formula	space group	case	functional	remark	result
silver tetracyanoborate (AgBC4N4)	P-43m, No. 215	Mo_Ag center, 1-in-4 replacement	vdW-DF-cx	-	cell spin magnetic moment 1 μ_B; max. atomic spin moment ms 0.488 μ_B
W2IrRh	I4/mmm, No. 139	W_Rh^× center, 32-atom cell, μi = μi(pure element)	PET-OMat-S (machine-learned potential)	-	formation energy E_f 1.43 eV
Mn5Fe7Pd2Ni2	Pm	neutral Ni vacancy (next to 8 Fe and 4 Mn), 32-atom cell, from the pure elements	DFT (r2SCAN)	doubtful: it includes the strain energy of another functional's geometry	formation energy E_f 1.84 eV
ordered Sn0.5Ge0.5Bi2Te4	P2/m, No. 10	isolated sheet, 1 layer thick	rVV10	-	me* 0.10 m₀
ordered Ga0.875Al0.125P0.875As0.125	Cm, No. 8	N_P center (site 1 of 7), 1-in-14 replacement	hybrid DFT (HSE06)	-	substitution energy E_sub 1.40 eV
HfNb2Ge	Cmcm, No. 63	(001) face, 6.1-Å-thick slab	DFT (r2SCAN)	-	vacuum work function 4.15 eV
MgLaSc2Pd4	R-3m, No. 166	Ti_Sc center, 1-in-8 replacement	MS1	-	DOS near EF (about ±0.4 eV) 0.632 states/eV per atom
Ra2ScSbO6	Fm-3m, No. 225	-	DFT (r2SCAN)	-	enthalpy of formation -2.86 eV/atom
TiTaMoRu	F-43m	Sc substituting for Ta, 1 in 8	HSE12s	-	DOS near EF (about ±0.4 eV) 0.682 states/eV per atom
V2Sn3Se10	C2/m, No. 12	-	HSE12s	-	net magnetization 0.21 μ_B/atom
Zr2S3Se	C2/m	-	r2SCAN+D3(BJ)	-	calculated bandgap energy 0.93 eV
Cd5ZnS2Se4	P31m, No. 157	-	MACE-MPA-0 (machine-learned potential)	-	average volume per atom 27.8 Å³/atom